First-principles data

When AlCdCe3S7 (P63) is calculated with r²SCAN shifted to the HSE06 gap, the refractive index at 589 nm (across c) is 2.35 and the refractive index at 589 nm (along c) is 2.34.
We ran r²SCAN+U shifted to the HSE06 gap on NiRbPO4 (R-3) and found that its refractive index at 589 nm (across c) is 1.66 and its refractive index at 589 nm (along c) is 1.65.
We ran r²SCAN shifted to the HSE06 gap + SOC on BiSbCl (C2/m) and found that its refractive index at 589 nm (nearly perpendicular to the bc plane) is 3.71, its refractive index at 589 nm (at 5° from c) is 4.02 and its refractive index at 589 nm (along b) is 4.28.
When C18H22MgO14 (P-1) is calculated with r²SCAN+rVV10 shifted to the HSE06 gap, the refractive index at 589 nm (at 50° from a) is 1.49, the refractive index at 589 nm (at 38° from b) is 1.81 and the refractive index at 589 nm (at 42° from a) is 1.96.
We ran r²SCAN+rVV10 shifted to the HSE06 gap on PbLiRb2Br5 (Cmc21) and found that its refractive index at 589 nm (along a) is 1.93, its refractive index at 589 nm (along b) is 1.94 and its refractive index at 589 nm (along c) is 1.89.
We ran r²SCAN+rVV10 shifted to the HSE06 gap on GaZnKCl4 (P21/m) and found that its refractive index at 589 nm (along b) is 1.83, its refractive index at 589 nm (at 38° from a) is 1.86 and its refractive index at 589 nm (at 19° from c) is 1.90.
We ran r²SCAN+rVV10 shifted to the HSE06 gap on Hg2MgSe3 (Imm2) and found that its refractive index at 589 nm (along a) is 2.95, its refractive index at 589 nm (along b) is 2.87 and its refractive index at 589 nm (along c) is 2.90.
When C17H13N3O2S (P-1) is calculated with r²SCAN+rVV10 shifted to the HSE06 gap, the refractive index at 589 nm (at 24° from a) is 1.66, the refractive index at 589 nm (nearly perpendicular to the ac plane) is 1.95 and the refractive index at 589 nm (at 21° from c) is 2.10.